Computed values

GeH4 on the hydroxylated (001) facet of anatase-phase TiO2 carrying 4.7 terminal OH groups per nm², molecular adsorption, coverage 0.78 nm⁻²
functional: r²SCAN+rVV10
remark: not checked against measurements; the real surface's reconstruction is left out
adsorption energy (negative if bound): -0.26 eV

O3 adsorbed on a free-standing hexagonal BN monolayer, molecular adsorption, coverage 0.74 nm⁻²
functional: rev-vdW-DF2//r²SCAN+rVV10
remark: not checked against measurements
adsorption energy (negative if bound): -0.22 eV

MgCp2 adsorbed on β-Si3N4(0001) with 6.0 NH2 and 6.0 NH per nm², molecular adsorption, coverage 0.67 nm⁻²
functional: rev-vdW-DF2//r²SCAN+rVV10
remark: not checked against measurements; partly dissociated, with a bond stretched by over 18%
adsorption energy (negative if bound): -0.61 eV

O2 adsorbed on Rh(111) precovered with 6.0 Cl per nm², 1.01 nm² cell
functional: RPBE//rev-vdW-DF2
remark: the same calculation in rev-vdW-DF2 missed its lab check on clean surfaces
adsorption energy E_ads (negative = bound): -0.48 eV

EtOH adsorbed on hydroxylated monoclinic HfO2(-111), with 2.3 terminal OH, 2.3 bridging OH and 2.3 H2O per nm², molecular adsorption, coverage 0.76 nm⁻²
functional: RPBE-D3//r²SCAN+rVV10
remark: not checked against measurements
adsorption energy (negative if bound): -0.96 eV

SiI3OH adspecies on the Si termination of Mo5Si3(110)
functional: rev-vdW-DF2
remark: this method missed its lab check
adsorption energy E_ads (negative = bound): -1.02 eV
ΔE_form (ref. H2O(g), SiH4(g), HI(g), H2(g)): -3.83 eV

C2H2 on clean Si(100)-p(2×2) with buckled dimers, molecular adsorption, coverage 0.85 nm⁻²
functional: HSE06-D3//r²SCAN+rVV10
remark: the same calculation in r2SCAN+rVV10 missed its lab check
adsorption energy (negative if bound): -3.07 eV

CF2 on clean NiAl(110), molecular adsorption, coverage 1.08 nm⁻²
functional: vdW-DF2
remark: the same calculation in r2SCAN+rVV10 missed its lab check; at best metastable, as a reacted form is lower in r2SCAN+rVV10
adsorption energy (negative if bound): -1.24 eV

MoF6 on clean RuO2(110), molecular adsorption, coverage 0.85 nm⁻²
functional: r²SCAN+rVV10
remark: this method missed its lab check; the slab's magnetism is unchecked; the slab's magnetism is probably much exaggerated; at best metastable, as a reacted form is lower in r2SCAN+rVV10
adsorption energy (negative if bound): -2.15 eV

Mo(NtBu)2(NMe2)2 adsorbed on dried amorphous SiO2, with strained, exposed Si and 1.4 free OH per nm², molecular adsorption, coverage 0.34 nm⁻²
functional: ωB97M-V//r²SCAN+rVV10
remark: the same calculation in r2SCAN+rVV10 missed its lab check; one small patch, and a learned potential made the glass; the surface is metastable, as it has a lower form
adsorption energy (negative if bound): -3.57 eV

WF6 adsorbed on Ru(0001), with a full layer of H in fcc hollows, coverage 0.99 per nm², intact
functional: vdW-DF2
remark: not checked against measurements
adsorption energy (negative if bound): -0.35 eV

SiH3(NMe2) adsorbed on bare Si0.5Ge0.5(100), with buckled dimers (p(2×2)), coverage 0.82 per nm², intact
functional: ωB97M-V//r²SCAN+rVV10
remark: the same calculation in r2SCAN+rVV10 missed its lab check; one random arrangement of the alloy; at best metastable, as a reacted form is lower in r2SCAN+rVV10
adsorption energy (negative if bound): -1.90 eV

Hf(NEt2)4 adsorbed on 4H-SiC(0001), with one OH on each top Si atom, molecular adsorption, coverage 0.56 nm⁻²
functional: RPBE-D3//r²SCAN+rVV10
remark: not checked against measurements; an idealized termination
adsorption energy (negative if bound): -0.89 eV

atomic F adsorbed on a free monolayer of MoS2, with one top S in 16 missing, at an adsorbate coverage of 0.72 per square nanometre
functional: HSE06-D3//r²SCAN+rVV10
remark: not checked against measurements
adsorption energy (negative if bound): -4.29 eV
adsorption energy relative to ½ F2: -3.52 eV

SiHMe3 adsorbed on bare MgO(100), molecular adsorption, coverage 0.71 nm⁻²
functional: RPBE-D3//r²SCAN+rVV10
remark: not checked against measurements
adsorption energy (negative if bound): -0.65 eV

IrO2(ads) on Ir(111)
functional: RPBE//rev-vdW-DF2
remark: the same calculation in rev-vdW-DF2 missed its lab check
adsorption energy E_ads (negative = bound): -3.12 eV
formation energy (reference species: Ir(s), H2O(g), H2(g)): 2.42 eV

HBr on NH2/OH/NH-terminated amorphous Si2N2O (1.7/3.4/3.4 groups per nm²), molecular adsorption, coverage 0.85 nm⁻²
functional: RPBE-D3//r²SCAN+rVV10
remark: not checked against measurements; one small patch, and a learned potential made the glass; the surface is metastable, as it has a lower form; at best metastable, as a reacted form is lower in r2SCAN+rVV10
adsorption energy (negative if bound): -0.45 eV

ZnEt2 adsorbed on GaN(0001), with OH on three in four of the top Ga atoms and H2O on the rest, molecular adsorption, coverage 0.95 nm⁻²
functional: r²SCAN+rVV10
remark: not checked against measurements; the slab has an unscreened polarization field; the surface is metastable, as it has a lower form
adsorption energy (negative if bound): -0.66 eV

WF6 adsorbed on bare bixbyite-structured In2O3(111), molecular adsorption, coverage 0.56 nm⁻²
functional: ωB97M-V//r²SCAN+rVV10
remark: not checked against measurements; at best metastable, as a reacted form is lower in r2SCAN+rVV10
adsorption energy (negative if bound): -2.13 eV

BH3 adsorbed on Cu(111)
functional: optB88-vdW//rev-vdW-DF2
remark: the same calculation in rev-vdW-DF2 missed its lab check
adsorption energy E_ads (negative = bound): -1.28 eV

atomic H adsorbed on θ-TaN(0001), with a full layer of NH in the places of the next N, at an adsorbate coverage of 1.12 per square nanometre
functional: vdW-DF2
remark: not checked against measurements; an idealized termination
adsorption energy (negative if bound): -2.36 eV
adsorption energy relative to ½ H2: 0.09 eV

SiH3(NMe2) adsorbed on fluorinated wurtzite ZnO(10-10), with 11.9 F per nm², molecular adsorption, coverage 0.75 nm⁻²
functional: rev-vdW-DF2//r²SCAN+rVV10
remark: not checked against measurements; the surface is metastable, as it has a lower form; at best metastable, as a reacted form is lower in r2SCAN+rVV10; a bond of the surface opens
adsorption energy (negative if bound): -1.25 eV

atomic hydrogen on the bare ZrN(100) surface, at an adsorbate coverage of 0.73 per square nanometre
functional: r²SCAN+rVV10
remark: this method missed its lab check; the program warned about an electronic state
adsorption energy (negative if bound): -2.66 eV
adsorption energy relative to ½ H2: -0.33 eV

H2(ads) on Mo(110) precovered with cyclopentadienyl (Cp) groups at 1.7 per nm², A = 1.75 nm²
functional: r²SCAN+rVV10//rev-vdW-DF2
remark: the same calculation in rev-vdW-DF2 missed its lab check on clean surfaces
adsorption energy E_ads (negative = bound): -0.50 eV